Crystal & Space group & System & Theory & Remark & Result \\
\hline
aluminum vanadium oxide Al₂VO₅ & Cmcm & - & r2SCAN+U & - & calculated Kane energy at the minimum direct band gap 0.00 eV; calculated absorption onset offset E_onset − E_g 0.77 eV; optical anisotropy Δn (589 nm) 0.151; refractive index at 589 nm 2.15 \\
CuGaSeS & I212121 & - & BSE on r2SCAN & - & linear dichroism at the S 1s absorption edge 0.06 Mb; redshift of the first sulfur K-edge peak from the conduction band onset by the Bethe-Salpeter equation -0.3 eV \\
Zr3RhO & Cmcm & - & r2SCAN+rVV10 & - & density ρ 7.83 g/cc; energy relative to the most stable decomposition products -8 meV atom⁻¹; cohesive energy (E_coh) 6.89 eV per atom; total density of states (TDOS) at E_F 0.46 per eV per atom \\
rock-salt LaO & - & - & anisotropic Eliashberg theory in PBEsol & - & critical temperature within the anisotropic Migdal–Eliashberg formalism 2.8 K \\
AuSCl & P2₁/c & - & rev-vdW-DF2 & - & net magnetic moment μ 0.00 μB/atom \\
TmRhO3 & Pnma & (110) surface & r2SCAN+rVV10 & - & specific surface energy 2.44 J m-2 \\
intermetallic Y₂Ni₂Ga & Immm & (011) slab, non-spin-polarized & r2SCAN & - & electron work function 2.90 eV \\
orthorhombic PdS₂ & - & temperature: 300, mass of: S, mass: 79.0 & Boltzmann equation in r2SCAN+rVV10, with S's mass set to 79 & - & directionally averaged κ_L at 300 K from the r2SCAN phonon BTE with one element's mass altered 16.36 W m⁻¹ K⁻¹; largest principal value of the r2SCAN BTE lattice thermal conductivity tensor at 300 K with the mass of one element artificially altered 26.09 W m⁻¹ K⁻¹; lattice thermal conductivity along the least conductive direction at 300 K (BTE, r2SCAN, one element's atomic mass modified) 1.70 W m⁻¹ K⁻¹; ratio of maximum to minimum directional lattice thermal conductivity at 300 K from the Boltzmann transport equation with r2SCAN and an altered atomic mass for one element 15.35; isotopically pure average lattice thermal conductivity at 300 K (r2SCAN, BTE, one element's mass changed) 16.76 W m⁻¹ K⁻¹; mean relative phonon linewidth at 300 K (BTE, r2SCAN, one element's mass changed) 0.64 % \\
In2HfS3 & P21/m & - & HSE06 & - & calculated smallest direct band-gap energy E_g,dir 0.85 eV \\
ordered Mg₀.₇₅Hg₀.₂₅Te & P4̄3m & - & r2SCAN & - & density ρ 4.76 g/cc; energy relative to the most stable decomposition products 9 meV atom⁻¹; cohesive energy (E_coh) 2.67 eV per atom \\
zinc beryllium selenide ZnBe₂Se₃ & Cc & - & strained cells' stresses (r2SCAN) & - & longitudinal elastic constant c_l (input to AMSET) 135 GPa \\
ZrGeSb & P4/nmm & - & Ziman's formula (on r2SCAN's electron-phonon coupling, with PBEsol's spin-orbit correction) & - & phonon-limited TCR at 300 K (r2SCAN, including any SOC correction) 0.363 % per K \\
SC16 GaAs & Pa3̄ & - & G₀W₀@HSE06 with spin-orbit coupling & - & signed inversion gap at the G0W0 level (negative when bands are inverted) -0.02 eV; G0W0 class margin 0.02 eV \\
B32 GaLi & - & - & phonons alone in PBEsol, at 300 K & - & electron mean free path at 300 K 25.6 nm \\
Pt2HgPo3 & P-3m1 & - & r2SCAN & - & ρ_el-ph (T = 300 K, lowest-resistivity direction) 68.00 μΩ cm \\
ordered In₀.₇₅Ga₀.₂₅As & P4̄3m & - & r2SCAN+rVV10 & - & density ρ 5.16 g/cc; energy relative to the most stable decomposition products 288 meV atom⁻¹; cohesive energy (E_coh) 2.99 eV per atom; total density of states (TDOS) at E_F 0.04 per eV per atom \\
neodymium manganese silicide NdMnSi & P4/nmm & - & r2SCAN & - & modulus of rigidity 53 GPa; Young's modulus of elasticity 129 GPa \\
intermetallic Ag₄CdIn & F4̄3m & (110) slab & r2SCAN & perhaps lowered by a distortion & specific surface energy 0.61 J m-2 \\
Sr2PdO3 & Immm & - & r2SCAN+rVV10, averaged at 300 K & - & mean hole effective mass m_h* 1.73 m₀ \\
AlTi₂N MAX phase & - & - & r2SCAN & - & electron–phonon coupling constant times mean square phonon energy in r2SCAN 496 meV²; logarithmic average phonon frequency ω_log in r2SCAN 36.1 meV \\
ordered BeTe₀.₆Se₀.₄ & C2 & - & r2SCAN & - & calculated Kane energy at the minimum direct band gap 0.02 eV \\
monoclinic perovskite ScBiO₃ & - & - & G₀W₀@r2SCAN & - & hole complexity factor (G0W0) 1.7; hole mass m_h at the G_0W_0 level (min. over directions) 2.63 m₀; m_h* (G0W0, heaviest direction) 4.99 m₀; assured hole Fermi-surface complexity factor N_v*K* at the G₀W₀ level 1.7; assured hole density-of-states effective mass (G0W0) 4.22 m₀ \\
thallium rhodium fluoride Tl₃RhF₆ & Fm3̄m & - & HSE06 & - & calculated energy band gap 3.69 eV \\
Sr₄SiP₄ & P4̄3n & - & r2SCAN+rVV10 & - & volume 26.5 Å³/atom \\
Y3CoO6 & Cmc21 & - & HSE06 & - & calculated smallest direct band-gap energy E_g,dir 3.33 eV \\
TaSr₃As₃O & Pnma & - & r2SCAN+rVV10 & - & density ρ 5.15 g/cc; energy relative to the most stable decomposition products -66 meV atom⁻¹; cohesive energy (E_coh) 4.97 eV per atom \\
yttrium cobalt gallium germanide YCoGa₃Ge & Cmcm & element: Ga & r2SCAN, harmonic & - & RMS displacement of Ga along one axis at 298 K (r2SCAN) 0.09 Å \\
zinc beryllium sulfide Zn₄BeS₅ & I4̄m2 & - & r2SCAN+rVV10 & - & net magnetic moment μ 0.00 μB/atom \\
ordered CdSe₀.₂₅S₀.₇₅ & Pmn2₁ & - & r2SCAN & - & E_form -0.80 eV per atom \\
AuCdCuSiTe₄ & I4̄ & - & HSE06 & - & calculated smallest direct band-gap energy E_g,dir 0.91 eV; calculated electronic band gap E_g with SOC included 0.68 eV \\
indium gallium nitride InGa₂N₃ & Cmc2₁ & - & r2SCAN & - & density ρ 6.48 g/cc; energy relative to the most stable decomposition products 12 meV atom⁻¹; cohesive energy (E_coh) 4.18 eV per atom \\
AlPSe2S2 & P1 & no spin & r2SCAN+rVV10 & - & volume 26.9 Å³/atom \\